First-principles data

Pd2IrNiSi8 [P2/m] by PET-OMat-S (machine-learned potential) (remark: doubtful: it relaxed to a cell whose proportions differ from the given one's by over 8%) -> ΔHf -0.32 eV atom⁻¹
Li2AlGaO4 [C222_1] by MACE-MPA-0 (machine-learned potential) -> Hill shear modulus 48.26 GPa, polycrystalline Young's modulus (Hill) 122.5 GPa, maximum zone-centre vibrational frequency of the computational cell 781.0 cm-1, E_mix (ref. LiAlO2 and LiGaO2, both P41212) 1.738 meV/atom, Poisson's ratio νH in the Hill approximation 0.269, isotropic aggregate VP 6.913 km s⁻¹